formula & space group & theory & remark & mixing energy relative to SiGe$_9$ and PbGe$_9$ in the R3m structure [meV atom⁻¹] \\
\hline
monoclinic PbSiGe$_{18}$ & No. 6 & PBE & doubtful: it includes the strain energy of another functional's geometry & 0.783 \\